| crystal | symmetry | case | functional | remark | result |
|---|---|---|---|---|---|
| Sr5As3 | P6_3/mcm | substitutional Ge impurity at the As site (GeAs), sublattice concentration 1/12 | HISS | - | electronic density of states near the Fermi level (within about 0.4 eV) 0.196 states/eV per atom |
| theta-CuAl2 | - | substitutional Li impurity at the Al site (LiAl), 3.12% Li doping | r²SCAN | - | cell length a 6.006 angstrom; length of lattice vector c 4.791 angstrom; mean dopant–neighbour distance over the 15 closest atoms 2.917 angstrom; per-atom volume change ΔV/V_0 0.018 % |
| Ba2SrTi3O9 | Cmm2 | neutral O vacancy (site 4 of 4), 30-atom cell, from the pure elements | MACE-MPA-0 (machine-learned potential) | - | E_form 5.03 eV |
| TiGeO4 | - | (100) film, about 9 Å thick (on the ordered crystal's own axes), with Hf for the outermost Ti | HSE06 | - | IP 7.36 eV |
| WNb3Se8 | - | neutral missing Se atom (VSe) (site 3 of 4) in a sheet, supercell of 36 atoms | r²SCAN | - | electronic density of states near the Fermi level (within about 0.4 eV) 0.390 states/eV per atom |
| Zn2BaGeSi | I4mm | substitutional Sr impurity at the Ba site (SrBa), sublattice concentration 1/5 | WC | doubtful: it includes the strain energy of another functional's geometry | substitution energy 0.11 eV |
| MnHgF6 | R-3 | - | r²SCAN+rVV10 | - | largest atomic spin magnetic moment 2.569 μB |
| AlAu(101) surface | P4/nmm | 8.8 Å thick film | PBEsol | - | electronic density of states near the Fermi level (within about 0.2 eV) 0.383 states/eV per atom |